Computed values

| formula | space group | system | theory | Seebeck coefficient without doping at 900 K, with scattering in proportion to the density of states [μV/K] |
|---|---|---|---|---|
| Zn2PbSiAs4 | I-4 | temperature: 900, bands: hse06 | Boltzmann transport with scattering in proportion to the density of states (r2SCAN's bands fitted to HSE06's, with spin-orbit coupling) | -208 |
| GeTe | Pnma | temperature: 900, bands: hse06 | Boltzmann transport with scattering in proportion to the density of states (r2SCAN's bands fitted to HSE06's, with spin-orbit coupling) | -177 |